Simulation summary

gaseous BiF was studied in PBE0-D3(BJ) (remark: spin-orbit coupling is treated only roughly), where its Bi-F internuclear separation (center-ligand) equals 2.021 Å, its intrinsic atomic orbital charge on the central Bi equals 0.59 e and its q_Bader(Bi), central atom equals 0.69 e.